Calculations on SnGeO3 in R-3 (+2% uniaxial strain along [11-20]) with PBEsol0 yield a calculated band-gap energy of 3.42 eV.
With SevenNet-l3i5 (machine-learned potential), we obtain for CaTaNO₂ in P4/mmm a volume per atom of 13.1 A^3/atom.
With GGA-PBEsol, we obtain for Y3Cu4Al2 in C2/m a calculated band-gap energy of 0.00 eV.
With r2SCAN meta-GGA, we obtain for YZnIn in P-62m a crystallographic density D_x of 6.583 g cm⁻³, a mean nearest-neighbor separation of 2.903 Å, a unit cell dimension a of 7.196 Å, a lattice parameter c of 4.541 Å and a shortest interatomic distance involving In of 2.790 Å.
Calculations on Ta3MoSe8 in Imm2 with rev-vdW-DF2 yield a formation energy of -0.77 eV atom⁻¹.
Calculations on InAlB₂P₄ in I-42m with r2SCAN meta-GGA yield a formation energy of -0.18 eV atom⁻¹.
Calculations on CaRhO6Br in P312 (-2.4% biaxial strain in the (0001) plane) with LAK yield a calculated smallest valence-to-conduction band gap at the same k-point of 1.903 eV.
Calculations on Hf₃WCo₂Ge₃ in Amm2 with r2SCAN meta-GGA yield a formation energy of -0.53 eV atom⁻¹.
Calculations on BiAlBr₆ in R-3 with SevenNet-0 (machine-learned potential) yield an elastic stiffness coefficient c44 of 17.54 GPa, a Voigt-Reuss-Hill Poisson ratio ν_VRH of 0.190, a polycrystalline longitudinal elastic wave velocity v_l of 2.684 km/s, a shear sound speed (polycrystalline) of 1.661 km/s and a θ_D from the mean sound velocity of 171.9 K.
Calculations on CdPd₂Ag in Fm-3m with r2SCAN meta-GGA yield an electronic density of states near the Fermi level (within about 0.2 eV) of 0.241 states/eV per atom and a mean carrier speed at the Fermi energy of 8.774 10⁵ m/s.
Calculations on Ga₃Al₂P₄Sb in R3m with GGA-PBEsol yield a modulus of rigidity (Hill average) of 40.07 GPa, a VRH Young's modulus of 101.8 GPa, an elastic stiffness coefficient c11 of 130.2 GPa, an elastic stiffness coefficient c12 of 48.00 GPa, an elastic stiffness coefficient c13 of 39.55 GPa and an elastic stiffness coefficient c33 of 151.9 GPa.
Calculations on Cr4InTe8 in F-43m (spins parallel) with HSE06 hybrid DFT yield a largest local spin magnetic moment μ_spin of 3.264 Bohr magnetons.
With MACE-MPA-0 (machine-learned potential), we obtain for CrRu₅ in Cmmm a minimum optical phonon frequency ω_min at the Γ point (imaginary modes negative) of 111.0 cm⁻¹.
Calculations on PtAuSb2 in P-3m1 with HSE06 hybrid DFT yield a calculated band-gap energy of 0.00 eV.
Calculations on Fe₂CrCSn in P4/mmm with r2SCAN+SOC yield a total magnetic moment per atom of 1.29 μB per atom.
Calculations on Sr₃LaRuZnO₈ in Amm2 ((100) in-plane biaxial strain of -0.8%) with HSE06 hybrid DFT yield a largest local spin magnetic moment μ_spin of 2.112 Bohr magnetons.
Calculations on CeCu₂Si₂ in I4/mmm (under an applied pressure of 8 GPa) with MACE-MPA-0 (machine-learned potential) (remark: without LO-TO splitting) yield a highest Γ-point phonon frequency of 462 cm⁻¹.
Calculations on B2 VRu ([111] axis strained uniaxially by -1.2%) with mBEEF yield an electronic density of states near the Fermi level (within about 0.2 eV) of 1.550 states/eV per atom, a mean carrier speed at the Fermi energy of 3.286 10⁵ m/s, an elastic strain energy of 1.254 meV per atom and a σ (uniaxial, tension positive) of -2.973 GPa.
With GGA-PBEsol, we obtain for Sc₈Mn₃SnN₂ in Amm2 a volume per atom of 18.7 A^3/atom.
With HSE06 hybrid DFT, we obtain for lithium ytterbium oxide (LiYbO₂) in R-3m a volume per atom of 11.5 A^3/atom.
Calculations on NaLiV2S4 in P-3m1 (on the lattice of NaLiTa2S4) with r2SCAN meta-GGA yield a modulus of rigidity (Hill average) of 46.48 GPa, a VRH Young's modulus of 110.1 GPa, an elastic stiffness coefficient c11 of 144.1 GPa, an elastic stiffness coefficient c12 of 33.25 GPa and an elastic stiffness coefficient c13 of 13.98 GPa.
With GAM, we obtain for V₅Se₄ in I4/m an electronic density of states near the Fermi level (within about 0.2 eV) of 0.781 states/eV per atom.
With HSE06+D3(BJ), we obtain for Pt₃Se₄Te₂ in Cm a calculated band-gap energy of 0.00 eV.
Calculations on CClP in I4mm with DD-RSH-CAM yield a calculated band-gap energy of 6.57 eV.
Calculations on H₄CrNBr₃ in P6₃ with HSE06 hybrid DFT yield a total magnetic moment per atom of 0.44 μB per atom.
Calculations on BaPbO2 in P4/mmm with r2SCAN+rVV10 yield a harmonic average of the effective mass of holes over crystal directions of 0.194 m_0.
Calculations on K₃NbO₄ in I-42m with r2SCAN meta-GGA (remark: doubtful) yield a harmonic average of the effective mass of holes over crystal directions of 5.631 m_0.
Calculations on C₅RuSe₅ in C2/c (under an applied pressure of 4 GPa) with rVV10 yield a harmonic average of the effective mass of holes over crystal directions of 0.938 m_0.
Calculations on MoPt₄ in I4/mmm with PET-MAD-S 1.6 (machine-learned potential) yield a formation energy of -0.21 eV atom⁻¹.
With optB88-vdW, we obtain for niobium diphosphide (NbP₂) in C2/m ((001) in-plane biaxial strain of +1%) a volume per atom of 16.6 A^3/atom.
Calculations on Fe2InSi in P4/mmm (spins alternating (100) planes) with TM yield an electronic density of states near the Fermi level (within about 0.4 eV) of 0.880 states/eV per atom, a largest local spin magnetic moment μ_spin of 1.100 Bohr magnetons and a relative energy vs. the run started from ferromagnetic order of 2.04 meV per Fe atom.
With GGA-PBEsol, we obtain for MoCo5 in Cmmm a calculated band-gap energy of 0.00 eV.